Calculated properties

Formula  Space group  Functional  net spin moment [Bohr magnetons per atom]
barium iron lead sulfide Ba₂FePbS₆  P4/mmm, No. 123  PBEsol  0.4